DFT results

| Crystal | Space group | System | Theory | Lowest zone-centre optic mode frequency (negative when imaginary) [cm^-1] |
|---|---|---|---|---|
| HfZrTi2Ni4Ge4 | Pm | +3.38% shear, axes [010] and [001] | r2SCAN | 112.5 |